According to hybrid DFT (HSE06), interstitial Si in zinc-blende SiGe (space group F-43m) (an ordered alloy, in its lowest form at each charge) (remark: not checked against measurements) has a triply degenerate eigenvalue of the elastic dipole tensor (q = +2, E_F = E_v, > 0 for dilatation of the crystal) of 8.7 eV.
According to PBE0-D3(BJ), gaseous [GaCl2(OAc)]2 has a total dipole moment of 0.02 D, a HOMO energy level of -9.04 eV, a theoretical frontier orbital energy gap of 7.24 eV, a ZPE of 291.4 kJ/mol, a standard entropy S° at 298 K of 601 J/(mol K) and a harmonic vibrational frequency of the most intense IR band of 1638 cm^-1.
At the PBE0-D3(BJ)//ωB97X-D3(BJ) level, the gas-phase ligand exchange IrF6 + SiH3N(CH3)2 → Ir(N(CH3)2)F5 + SiH3F (remark: not checked against measurements; strong spin-orbit coupling is left out) shows a ΔH_act at 298 K (quartet PES, separated reactants as zero) of -29.5 kJ/mol.
According to ωB97X-D3(BJ), an intermediate of the gas-phase ligand exchange Cu(iPr-amd) + SiH3N(CH3)2 → Cu(N(CH3)2) + SiH3N(C(CH3)(NCH(CH3)2))(CH(CH3)2) (singlet, with both the old and the new bonds; iPr-amd: N,N'-diisopropylacetamidinate) has a Cu-N bond length (bond that breaks during the reaction) of 1.91 Å, a Mayer bond order (MBO) of the Cu–N bond cleaved during the reaction of 0.63, a Si-N bond length (bond that breaks during the reaction) of 1.94 Å, a Mayer bond order (MBO) of the Si–N bond cleaved during the reaction of 0.63, a r(Cu–N) for the bond made in the reaction of 1.97 Å and a Cu–N Mayer BO (bond made in the reaction) of 0.59.
At the HSE06-D3(BJ)//r²SCAN+rVV10 level, the etch step (*N)Si(OH)3 + H2O(g) → *NH + Si(OH)4(g) (H2O breaking the last Si-N back bond; once the site has reacted with 2 H2O) on β-Si3N4(0001) with 6.0 NH2 and 6.0 NH per nm² (1.50 nm² cell) (remark: not checked against measurements) shows an E_ads of the reactant prior to reaction (more negative = stronger binding) of -0.53 eV, an energy of the separated products relative to the separated reactants of 0.02 eV, a reaction energy from the separated reactants to the adsorbed products, before desorption of -1.22 eV and a desorption energy of the gaseous reaction product of 1.24 eV.
According to r²SCAN+rVV10, a free-standing (010) slab of polar orthorhombic (Pca21) ZrO2 with 6 cation layers (polarization along c, fluorine substituted for oxygen 2:1 on both surfaces, 1 O replaced per surface per 27 Å² cell) (remark: not checked against measurements) has an average bond length of surface F bonded to 1 cation of 1.92 Å, a mean net atomic charge from Bader analysis for surface fluorine bound to 1 cation of -0.69 e, an average bond length d_avg of surface F coordinated to 2 metal atoms of 2.12 Å, a mean Bader charge q_B of μ_2-F at the surface of -0.75 e, an average bond length d_avg of surface O coordinated to 2 metal atoms of 1.97 Å and a mean Bader charge q_B of μ_2-O at the surface of -1.19 e.
According to harmonic transition-state theory on optB88-vdW//rev-vdW-DF2, the reaction AlH2F* → AlHF* + H* on Al/Ir-terminated IrAl(110) (remark: the same calculation in rev-vdW-DF2 missed its lab check on barriers) has a log10 of the reactive sticking probability at 300 °C of 0.0.
At the r²SCAN+rVV10 level, the band of the skeletal bend at C bonded to three C and Hf (mixed with the C-C stretch of CH3 bonded to C; 4 modes per cell) at the reacting site after the step O-H* + Hf(MeCp)2Me(OMe) → O-Hf(MeCp)2(OMe)* + CH4 on hydroxylated α-cristobalite SiO2(101) (single silanols, 4.9 OH/nm²) (1.6 nm² surface cell) (remark: such values missed their lab check in r2SCAN+rVV10; the product may have lower forms) shows a harmonic wavenumber of the lowest mode in the band of 630 cm^-1 and a harmonic wavenumber of the highest mode in the band of 646 cm^-1.
According to HSE06 ΔSCF on r²SCAN geometries, N on O's site next to interstitial H in monoclinic HfO2 (space group P21/c) (charge 0, on the O site with 3 Hf at 2.04 to 2.14 Å, atom: Hf with 6 O at 2.07 to 2.21 Å, 1 N at 2.11 Å and 1 H at 2.37 Å, 2.1 Å from the defect) (remark: such values missed their lab check, which had only other elements; the frozen core may make Hf's shifts 10 to 20% too large) has a ΔBE(Hf 4f) vs. defect-free bulk of -0.21 eV.
At the optB88-vdW on rev-vdW-DF2 geometries level, an ordered monolayer of the phosphonic acid C8H19O3P (R-PO(OH)2 → RPO3H* + ½ H2, R = octyl) on bare Co(0001) (3.81 molecules per nm², 1 per cell) (remark: this kind of calculation missed its lab check; such changes were mostly too negative; noisy by about 0.05 eV) shows a ΔΦ of -1.43 eV.
According to PBE0-D3(BJ)//ωB97X-D3(BJ), the gas-phase dissociative ionization e⁻ + CH2Ph → C7H6⁺ (SMILES [CH]c1ccccc1) + H + 2 e⁻ (parent molecule: benzyl radical) (remark: not checked against measurements) has a thermodynamic threshold (T = 0 K) of 12.05 eV.
According to HSE06 ΔSCF on r²SCAN geometries, an In atom (with a share of the trapped electrons; neighbours O at 2.14, 2.17, 2.20 and 2.32 Å; nearest metal In at 3.04 Å; 5.16 Å from the defect) at interstitial H (charge -1; as a hydroxyl; nearest metals In at 2.4 Å, Ga at 2.5 Å, In at 2.5 Å, In at 2.7 Å and Ga at 3.0 Å) in amorphous In-Ga oxide (In:Ga = 1:1) (remark: not checked against measurements; a learned potential made the glass; metals trap two of the electrons, and in HSE06 such forms are almost never as stable as charge +1; includes a lasting rearrangement of the glass; without the cell's charged background, about 0.2 eV higher per unit of positive charge) has an In 3d binding energy relative to the average for indium in the defect-free film of -0.63 eV.
According to HSE06 (partly with r²SCAN force constants) + T-matrix and Boltzmann transport, aluminum at the gallium position (Al_Ga) in zincblende gallium(III) phosphide (space group F-43m, cubic) (with 1 × 10²⁰ cm⁻³ of charge-neutral defects) (remark: the same calculation in r2SCAN missed its lab check) has a κ_L at 200 K of 124 W/m·K, a κ_L at 400 K of 62.1 W/m·K and a κ_L at 600 K of 40.2 W/m·K.
At the optB88-vdW//PBE0-D3(BJ) level, the gas-phase reaction Al(MeCp)(CH3)2 → AlH(CH3)2 + cyclo[C(CH2)CHCHCHCH] (remark: the same calculation in ωB97M-V missed its lab check on main-group barriers; the saddle lies below the separated products; a bond opens before this saddle, over an unknown barrier) shows an enthalpy of activation at 298 K for a single step of 145.4 kJ/mol.
According to PBE0-D3(BJ)/SMD//B3LYP-D4 with no outer waters and a literature proton hydration energy, the aqueous equilibrium HBr ⇌ Br⁻ + H⁺ (remark: the same calculation in ωB97M-V/SMD missed its lab check; the method's mean absolute error on like measurements is 3.8 log units) has a pK_a at 25 °C of -3.6.
According to DFT (PBEsol), perovskite SrTiO3 ((110) film clamped to the lattice of BaSnO3, space group Cc, pseudocubic axes a ≤ b) (remark: the same calculation in PBEsol on the r2SCAN+rVV10 structure missed its lab check) has an aa component of the electronic dielectric tensor of 5.39, a high-frequency dielectric constant along b of 5.39 and a high-frequency dielectric constant along c of 5.06.
At the PBEsol on rescaled r²SCAN geometries level, Cl migration by the interstitial mechanism in ZrN (space group Fm-3m) (at rest Cl takes a site of N and pushes that atom out) (remark: not checked against measurements; the small cell strains the interstitial, raising its energy; the small cell strains the saddle, raising its energy) shows an activation barrier for 3D migration neglecting zero-point vibrational energy of 2.18 eV and a 3D diffusion barrier with r2SCAN zero-point correction of 2.17 eV.
According to r²SCAN+rVV10, HfCp2Me2 adsorbed on diamond(100)-(2×1), with one H on each dimer atom (coverage 0.99 per nm², intact) has a sum of the net atomic Bader charges over the adsorbate of -0.01 e and a vacuum level shift ΔE_vac due to adsorption of 0.11 eV.
At the DFT (r2SCAN) level, a Zn atom (bonded to 5 O; 2.61 Å from the defect) at interstitial H (charge -1; as a hydroxyl; nearest metals Ga at 2.2 Å, In at 2.5 Å, Zn at 2.6 Å, Ga at 2.7 Å and Ga at 2.8 Å) in a-InGaZnO4 (cooling rate 3 K/ps) (remark: not checked against measurements; a learned potential made the glass; it may ionize in a larger cell; metals trap two of the electrons, and in HSE06 such forms are almost never as stable as charge +1; includes a lasting rearrangement of the glass; without the cell's charged background, about 0.2 eV higher per unit of positive charge; with the core hole its sign may differ) shows an initial-state Zn 1s core-level binding energy shift relative to the Zn average in the defect-free film of -0.27 eV and a Zn 1s BE shift (initial state only, same atom, defective minus pristine) of -0.01 eV.
At the transition-state theory on r²SCAN+rVV10 level, the reaction [C4H10O3P]H* + Hf(NMe2)4 → [C4H10O3P]Hf(NMe2)3* + HNMe2 (Hf(NMe2)4 = tetrakis(dimethylamido)hafnium) at a full inhibitor layer of butylphosphonic acid (bound by BuPO3H2 → PC4H10O3* + ½ H2; 5.4 per nm²), less one molecule per cell, on clean W(110) surface (1.48 nm² slab cell, gas phase at 10 Pa) (remark: not checked against measurements; the reference layer relaxed to a lower form; with estimated vibrations) shows an Arrhenius activation energy at 250 °C, relative to the adsorbed state of 1.34 eV, a log10 of the prefactor of the reaction from the adsorbed state in s⁻¹ at 250 °C of 8.5, a log10 k_fwd (k_fwd in s⁻¹, adsorbed reactant) at 250 °C of -4.4 and a log10 of the probability of reaction per gas-surface collision at 250 °C of -17.6.
At the B2GP-PLYP-D3(BJ)//ωB97X-D3(BJ) level, the gas-phase dissociative ionization e⁻ + MoCpH2 → MoH2 + Cp⁺ + 2 e⁻ (remark: not checked against measurements) shows a thermodynamic threshold (T = 0 K) of 11.83 eV.
At the ωB97X-D3(BJ) level, gaseous SnMe2Et (name: ethyldimethyltin) shows an E_ZPE of 3.726 eV.
At the r²SCAN+rVV10//rev-vdW-DF2 level, hydrogen transfer from adsorbed Si3H8 to the Si-terminated TiSi(210) surface (b < c < a setting) to form adsorbed SiH3SiHSiH3 (remark: the same calculation in rev-vdW-DF2 missed its lab check; an adsorbate has partly split; it probably has a faster way to split) shows an E_a from the adsorbed reactant of 0.60 eV.
At the DFT (r2SCAN) level, N on C's site next to a vacancy of C in 3C-SiC (space group F-43m) (in the lowest form on its migration path) (remark: a rival form or path lies close; not checked against measurements) shows a ΔV_rel (q = +1, E_F = E_V) of -4.7 Å3 and a relaxation volume for q = +1, E_F at the CBM of -5.1 Å3.